Calculated properties

## alpha-Al2O3, aluminum vacancy paired with an interstitial hydrogen atom, charge -2, C1 symmetry
r²SCAN results
bond length H-O (at the defect): 0.987 Å
distance H···O (to the nearest acceptor that the defect's H faces): 2.14 Å
net spin moment: 0 μB

## beta-Ga2O3 (No. 12), beryllium-for-gallium substitution paired with an interstitial hydrogen atom, charge 0, at a 4-fold site of Ga, Cs symmetry
RPBE at r²SCAN's lattice results
bond length H-O (at the defect): 0.975 Å
distance H···O (to the nearest acceptor that the defect's H faces): 2.181 Å
mean distance from Be to 2 O neighbours (for the defect's Be): 1.606 Å

## monoclinic HfO2, zirconium-for-hafnium substitution paired with an interstitial hydrogen atom, charge +1, C1 symmetry
r²SCAN results
bond length H-O (at the defect): 0.979 Å
distance H···O (to the nearest acceptor that the defect's H faces): 1.927 Å
net spin moment: 0 μB

## ordered Hf0.5Zr0.5O2 (No. 7), scandium-for-hafnium substitution paired with an interstitial hydrogen atom, polar orthorhombic phase, Hf and Zr in alternate (001) planes, charge +1, C1 symmetry
RPBE at r²SCAN's lattice results
bond length H-O (at the defect): 0.982 Å
distance H···O (to the nearest acceptor that the defect's H faces): 1.857 Å

## alpha-quartz SiO2, boron-for-silicon substitution paired with an interstitial hydrogen atom, charge 0, C1 symmetry
HSE06 at r²SCAN's lattice results
bond length H-O (at the defect): 0.964 Å
distance H···O (to the nearest acceptor that the defect's H faces): 2.244 Å
mean distance from B to 3 O neighbours (for the defect's B): 1.367 Å